DFT results

Crystal	System	Theory	Remark	Result
I-42d AgGaSe2(101) on I-42d MgSiAs2(101), fit 2	-	HSE06	this method missed its lab check	ΔEv (AgGaSe2 relative to MgSiAs2) -0.86 eV; ΔEc (AgGaSe2 relative to MgSiAs2) -1.22 eV
AuCu3 deposited on α-Ga2O3(11-20)	-	r2SCAN with HSE06 band edges	this method failed its lab check	ΦBn 1.48 eV; ΦBp 3.15 eV
O interstitial at the ZrSi2/Si interface with ZrSi2(010) ∥ Si(001)	at a coverage of 1.69 × 10¹⁴ atoms cm⁻²	r²SCAN	an idealized interface; this method failed its lab check	electron Schottky barrier height 0.19 eV; barrier height for hole injection from the contact 0.59 eV
ZrIr2 deposited on H-terminated diamond(001)	-	r²SCAN	-	interfacial energy 2.36 J m⁻²